Computed values

LAK gives Bi<sub>2</sub>PbHg (space group P4/mmm) an electronic density of states near the Fermi level (within about 0.2 eV) of 0.501 states/eV per atom and a ⟨v<sub>F</sub>⟩ of 9.949 10⁵ m/s.